Simulation summary

* monoclinic Zn2Pd3Sc4 (space group C2/m, no. 12): DFT (r2SCAN) real part of the dielectric constant at a wavelength of 633 nm -0.75, ε″(633 nm) 13